r2SCAN+rVV10 run on S4 Ta1 V1 (space group P2/m) finished: exfoliation energy normalised by in-plane area = 20.6 meV/Å², E_exf per atom = 67 meV/atom, E_exf (lower-energy stacking) = 22.9 meV/Å², density of states D(E_F) of the free-standing layer = 0.24 per eV per atom, single-layer band overlap = 0.07 eV
r2SCAN+rVV10 run on TaS2 (space group R3m), layer: kind 1 of 2 finished: exfoliation energy normalised by in-plane area = 24.3 meV/Å², E_exf per atom = 78 meV/atom, density of states D(E_F) of the free-standing layer = 0.47 per eV per atom, Φ_monolayer = 5.16 eV, layer height h from lowest to highest nucleus = 3.04 angstrom
r2SCAN+rVV10 run on Br1 H2 Np1 (space group R3̄m) finished: exfoliation energy normalised by in-plane area = 15.3 meV/Å², E_exf per atom = 25 meV/atom, single-layer ionization energy (IE) = 5.23 eV
r2SCAN+rVV10 run on Ba3 Hf2 Se7 (space group Cmmm) finished: exfoliation energy normalised by in-plane area = 22.8 meV/Å², E_exf per atom = 51 meV/atom, E_exf (lower-energy stacking) = 48.9 meV/Å²
r2SCAN+U+rVV10 run on NiSb2F12 (space group P-1) finished: exfoliation energy normalised by in-plane area = 18.4 meV/Å², E_exf per atom = 29 meV/atom, single-layer ionization energy (IE) = 10.74 eV
r2SCAN+rVV10 run on Pd1 Se4 V1 (space group C2/m) finished: exfoliation energy normalised by in-plane area = 25.8 meV/Å², E_exf per atom = 96 meV/atom, density of states D(E_F) of the free-standing layer = 0.29 per eV per atom, Φ_monolayer = 5.56 eV, single-layer total magnetization = 1.19 μB per formula unit
r2SCAN+rVV10 run on Ir1 Nb1 Se4 (space group Pmn2₁) finished: exfoliation energy normalised by in-plane area = 22.6 meV/Å², E_exf per atom = 80 meV/atom, single-layer ionization energy (IE) = 5.35 eV
r2SCAN+rVV10 run on Br1 F2 Gd1 (space group R3̄m) finished: exfoliation energy normalised by in-plane area = 13.2 meV/Å², E_exf per atom = 23 meV/atom, single-layer ionization energy (IE) = 8.03 eV, electron affinity (EA) of a single layer = 4.40 eV
r2SCAN+rVV10 run on O5 Pu1 Se1 (space group P2₁/m) finished: exfoliation energy normalised by in-plane area = 21.6 meV/Å², E_exf per atom = 60 meV/atom, single-layer ionization energy (IE) = 7.26 eV
r2SCAN+rVV10 run on SnS2 (space group R-3m) finished: exfoliation energy normalised by in-plane area = 15.4 meV/Å², E_exf per atom = 60 meV/atom, E_exf (lower-energy stacking) = 16.0 meV/Å²
r2SCAN+rVV10 run on Br6 Sb1 Y1 (space group C2) finished: exfoliation energy normalised by in-plane area = 10.6 meV/Å², E_exf per atom = 57 meV/atom, single-layer ionization energy (IE) = 7.01 eV
r2SCAN+U+rVV10 run on Cl2 I1 Ti1 (space group P1̄) finished: exfoliation energy normalised by in-plane area = 10.4 meV/Å², E_exf per atom = 48 meV/atom, E_exf (lower-energy stacking) = 12.1 meV/Å²
r2SCAN+U+rVV10 run on Cl6 Pa1 Ti1 (space group C2/m) finished: exfoliation energy normalised by in-plane area = 12.9 meV/Å², E_exf per atom = 63 meV/atom, single-layer ionization energy (IE) = 5.32 eV
r2SCAN+rVV10 run on CeBr₄ (cerium tetrabromide) (space group C2/m) finished: exfoliation energy normalised by in-plane area = 10.8 meV/Å², E_exf per atom = 53 meV/atom, single-layer ionization energy (IE) = 7.64 eV, electron affinity (EA) of a single layer = 6.42 eV
r2SCAN+rVV10 run on P1 S1 Sc1 Se3 (space group P1̄) finished: exfoliation energy normalised by in-plane area = 15.4 meV/Å², E_exf per atom = 55 meV/atom, single-layer ionization energy (IE) = 6.31 eV, electron affinity (EA) of a single layer = 4.64 eV, layer height h from lowest to highest nucleus = 4.87 angstrom
r2SCAN+rVV10 run on C₂₀H₂₀MnN₂O₈ (space group P1̄) finished: exfoliation energy normalised by in-plane area = 19.4 meV/Å², E_exf per atom = 41 meV/atom, single-layer ionization energy (IE) = 4.12 eV, electron affinity (EA) of a single layer = 3.39 eV
r2SCAN+rVV10 run on Ta2PtSe4S2 (space group C2/m) finished: exfoliation energy normalised by in-plane area = 21.7 meV/Å², E_exf per atom = 75 meV/atom, density of states D(E_F) of the free-standing layer = 0.16 per eV per atom, single-layer band overlap = 0.54 eV, Φ_monolayer = 5.18 eV
r2SCAN+rVV10 run on PdZrTe2 (space group P3m1) finished: exfoliation energy normalised by in-plane area = 20.2 meV/Å², E_exf per atom = 80 meV/atom, vacuum level difference between the two sides of the monolayer = 0.43 eV
r2SCAN+rVV10 run on La2 Ru1 (space group C2/m) finished: exfoliation energy normalised by in-plane area = 62.2 meV/Å², E_exf per atom = 278 meV/atom, density of states D(E_F) of the free-standing layer = 0.62 per eV per atom, Φ_monolayer = 2.71 eV, layer height h from lowest to highest nucleus = 4.03 angstrom
r2SCAN+rVV10 run on FeS (iron(II) sulfide) (space group P4/nmm) finished: exfoliation energy normalised by in-plane area = 20.5 meV/Å², E_exf per atom = 75 meV/atom, single-layer ionization energy (IE) = 5.23 eV, electron affinity (EA) of a single layer = 4.54 eV, layer height h from lowest to highest nucleus = 2.54 angstrom
r2SCAN+U+rVV10 run on CoMnO4 (space group Pmc21) finished: exfoliation energy normalised by in-plane area = 22.0 meV/Å², E_exf per atom = 51 meV/atom, single-layer ionization energy (IE) = 8.80 eV, electron affinity (EA) of a single layer = 6.91 eV
r2SCAN+rVV10 run on Br4 Pu1 Tl1 (space group C2/m) finished: exfoliation energy normalised by in-plane area = 11.1 meV/Å², E_exf per atom = 69 meV/atom, single-layer ionization energy (IE) = 6.00 eV, electron affinity (EA) of a single layer = 5.12 eV
r2SCAN+rVV10 run on PrI2Cl (space group Cmcm) (remark: 4f levels left out) finished: exfoliation energy normalised by in-plane area = 11.5 meV/Å², E_exf per atom = 60 meV/atom, E_exf (lower-energy stacking) = 12.5 meV/Å², single-layer ionization energy (IE) = 6.71 eV, electron affinity (EA) of a single layer = 3.52 eV
r2SCAN+rVV10 run on Ba6 N1 Rh1 (space group C2/m) finished: exfoliation energy normalised by in-plane area = 38.2 meV/Å², E_exf per atom = 247 meV/atom, density of states D(E_F) of the free-standing layer = 1.25 per eV per atom, Φ_monolayer = 2.52 eV, layer height h from lowest to highest nucleus = 3.87 angstrom
r2SCAN+rVV10 run on Cl2 H1 La1 (space group P6₃/mmc) finished: exfoliation energy normalised by in-plane area = 11.7 meV/Å², E_exf per atom = 41 meV/atom, single-layer ionization energy (IE) = 7.92 eV, electron affinity (EA) of a single layer = 3.19 eV
r2SCAN+rVV10 run on Ba2 Ir1 Rh1 Si2 (space group P4̄m2) finished: exfoliation energy normalised by in-plane area = 39.9 meV/Å², E_exf per atom = 112 meV/atom, density of states D(E_F) of the free-standing layer = 0.65 per eV per atom, Φ_monolayer = 2.69 eV, single-layer total magnetization = 0.95 μB per formula unit
r2SCAN+rVV10 run on BaSrCuAl (space group R3m) finished: exfoliation energy normalised by in-plane area = 33.5 meV/Å², E_exf per atom = 141 meV/atom, density of states D(E_F) of the free-standing layer = 0.31 per eV per atom, vacuum level difference between the two sides of the monolayer = 0.04 eV, layer height h from lowest to highest nucleus = 4.07 angstrom
r2SCAN+rVV10 run on MnSeS (space group C2/m) finished: exfoliation energy normalised by in-plane area = 18.6 meV/Å², E_exf per atom = 64 meV/atom, E_exf (lower-energy stacking) = 19.5 meV/Å², single-layer ionization energy (IE) = 5.40 eV
r2SCAN+rVV10 run on Br6 Gd1 Ir1 (space group C2) finished: exfoliation energy normalised by in-plane area = 12.9 meV/Å², E_exf per atom = 61 meV/atom, single-layer ionization energy (IE) = 6.57 eV
r2SCAN+rVV10 run on C₁₀H₁₈CaCl₂N₂O₄ (space group P2₁/c) finished: exfoliation energy normalised by in-plane area = 14.7 meV/Å², E_exf per atom = 14 meV/atom, single-layer ionization energy (IE) = 5.91 eV, electron affinity (EA) of a single layer = 0.42 eV
r2SCAN+rVV10 run on KIn2TaCl8 (space group P-1) finished: exfoliation energy normalised by in-plane area = 12.4 meV/Å², E_exf per atom = 71 meV/atom, single-layer ionization energy (IE) = 5.90 eV
r2SCAN+rVV10 run on P1 Sr2 (space group Cmce) finished: exfoliation energy normalised by in-plane area = 44.6 meV/Å², E_exf per atom = 254 meV/atom, E_exf (lower-energy stacking) = 45.0 meV/Å², density of states D(E_F) of the free-standing layer = 0.91 per eV per atom, Φ_monolayer = 3.20 eV